LDA predicts that tetragonal (P42/nmc) ZrO2:Sc,Cl with Sc at a cation-site fraction of 3.12% and Cl at an anion-site fraction of 1.56% (zero stress, one Zr31ScO63Cl special quasirandom structure (SQS)) (remark: the same calculation in r2SCAN+rVV10 missed its lab check; functionals disagree widely) has a mean static permittivity (at fixed strain) of 47.5, a lowest principal static permittivity (at fixed strain) of 19.9, a middle principal static permittivity (at fixed strain) of 61.1 and a highest principal static permittivity (at fixed strain) of 61.4.

r2SCAN+rVV10 gives polar orthorhombic HfO2 (space group 29) with a cation-site Ce fraction of 18.8% (zero stress, one Hf26Ce6O64 special quasirandom structure (SQS)) a mean static permittivity (at fixed strain) of 25.2, a static permittivity along the long axis a (at fixed strain) of 21.8, a static permittivity along b (at fixed strain) of 26.0 and a static permittivity along the polar axis c (at fixed strain) of 28.0.

PBEsol gives Co-doped monoclinic HfO2 (P21/c) with Co on 9.38% of cation sites and charge-compensating vacancies on 4.69% of O sites (zero stress, one Hf29Co3O61 special quasirandom structure (SQS)) a mean static permittivity (at fixed strain) of 17.4, a lowest principal static permittivity (at fixed strain) of 15.3, a middle principal static permittivity (at fixed strain) of 18.2 and a highest principal static permittivity (at fixed strain) of 18.9.

LDA gives tetragonal (P42/nmc) Hf0.5Zr0.5O2:Zn with Zn at a cation-site fraction of 3.12% and compensating V_O at an O-site fraction of 1.56% (epitaxially strained to the (111) plane of the polar phase at 0% biaxial strain, in its own lowest-energy orientation, single Zr16Hf15ZnO63 SQS) (remark: the same calculation in r2SCAN+rVV10 missed its lab check) a mean static permittivity (at fixed strain) of 45.7, a static permittivity normal to the film (at fixed strain, with its fourfold axis at about 55° to the film's normal) of 48.4, a lowest principal static permittivity (at fixed strain) of 20.2, a middle principal static permittivity (at fixed strain) of 52.7 and a highest principal static permittivity (at fixed strain) of 64.4.

PBEsol gives tetragonal (P42/nmc) Hf0.5Zr0.5O2 with Ce on 6.25% of the cation sites (clamped to the polar phase's (111) plane at -1% biaxial strain, in its own lowest orientation, one quasi-random Hf15Zr15Ce2O64 cell) (remark: the same calculation in r2SCAN+rVV10 missed its lab check; functionals disagree widely) a mean static permittivity (at fixed strain) of 75.4, a static permittivity normal to the film (at fixed strain, with its fourfold axis at about 55° to the film's normal) of 112.1, a lowest principal static permittivity (at fixed strain) of 20.5, a middle principal static permittivity (at fixed strain) of 53.0 and a highest principal static permittivity (at fixed strain) of 152.6.

LDA gives polar orthorhombic ZrO2 (space group 29) with a cation-site Ce fraction of 6.25% ((111) film, biaxial strain ε = 0%, one quasi-random cation arrangement in a Zr30Ce2O64 cell) (remark: not checked against measurements) a mean static permittivity (at fixed strain) of 26.0, a static permittivity normal to the film (at fixed strain) of 26.1, a mean optical permittivity of 5.66, a static permittivity along the long axis a (at fixed strain) of 22.3, a static permittivity along b (at fixed strain) of 28.0 and a static permittivity along the polar axis c (at fixed strain) of 27.9.

PBEsol gives the perovskite polymorph of CaTiO3 ((001)-oriented film under 0% biaxial strain, Pnma phase, pseudocubic axes with a ≤ b, single domain, constant strain, T = 0 K) (remark: the same calculation in r2SCAN+rVV10 missed its lab check; a very soft mode makes the permittivity uncertain normal to the film; functionals disagree over twofold along one direction; r2SCAN+rVV10 overestimates undoped CaTiO3's permittivity) a mean static permittivity of 1100, a static permittivity normal to the film of 1360, a static permittivity along a of 890, a static permittivity along b of 1060 and a static permittivity along c of 1350.

LDA predicts that charge-compensated Al/Ce co-doped polar orthorhombic HfO2 (Pca2_1) with Al on 12.5% and Ce on 6.25% of cation sites and vacancies on 3.12% of O sites (zero stress, one Hf26Al4Ce2O62 special quasirandom structure (SQS)) has a mean static permittivity (at fixed strain) of 24.5, a static permittivity along the long axis a (at fixed strain) of 20.5, a static permittivity along b (at fixed strain) of 23.7 and a static permittivity along the polar axis c (at fixed strain) of 29.3.

r2SCAN predicts that La,H-codoped polar orthorhombic ZrO2 (Pca2₁) with La on 6.25% of cation sites and H on 3.12% of anion sites (zero stress, one Zr30La2O62H2 special quasirandom structure (SQS)) has a mean static permittivity (at fixed strain) of 26.0, a static permittivity along the long axis a (at fixed strain) of 22.0, a static permittivity along b (at fixed strain) of 27.8 and a static permittivity along the polar axis c (at fixed strain) of 28.3.

PBEsol gives HfO2 (polar orthorhombic Pca2₁) doped with La on 6.25% of the cation sublattice and charge-balanced by vacancies on 1.56% of O sites ((111) film, biaxial strain ε = -2%, one quasi-random cation arrangement in a Hf30La2O63 cell) (remark: not checked against measurements) a mean static permittivity (at fixed strain) of 22.9, a static permittivity normal to the film (at fixed strain) of 25.3, a mean optical permittivity of 5.12, a static permittivity along the long axis a (at fixed strain) of 21.3, a static permittivity along b (at fixed strain) of 23.8 and a static permittivity along the polar axis c (at fixed strain) of 23.6.

LDA predicts that Ba-doped monoclinic HfO2 (P21/c) with Ba on 3.12% of cation sites and charge-compensating vacancies on 1.56% of O sites (epitaxially strained to the (111) plane of the polar phase at -2% biaxial strain, in its own lowest-energy orientation, single Hf31BaO63 SQS) (remark: not checked against measurements; the monoclinic phase is strongly distorted) has a mean static permittivity (at fixed strain) of 25.0, a static permittivity normal to the film (at fixed strain, with its long axis at about 55° to the film's normal, its twofold axis at about 55° to the film's normal and the normal within its acute angle) of 28.9, a mean optical permittivity of 4.97, a lowest principal static permittivity (at fixed strain) of 19.7, a middle principal static permittivity (at fixed strain) of 22.1 and a highest principal static permittivity (at fixed strain) of 33.0.

PBEsol gives Al-doped monoclinic HfO2 (P21/c) with Al on 6.25% of cation sites and charge-compensating vacancies on 1.56% of O sites (epitaxially strained to the (001) plane of the polar phase at -2% biaxial strain, in its own lowest-energy orientation, single Hf30Al2O63 SQS) (remark: not checked against measurements) a mean static permittivity (at fixed strain) of 18.1, a static permittivity normal to the film (at fixed strain, with its long axis along the film's normal and its twofold axis in the film's plane) of 16.0, a mean optical permittivity of 4.89, a lowest principal static permittivity (at fixed strain) of 15.0, a middle principal static permittivity (at fixed strain) of 18.8 and a highest principal static permittivity (at fixed strain) of 20.4.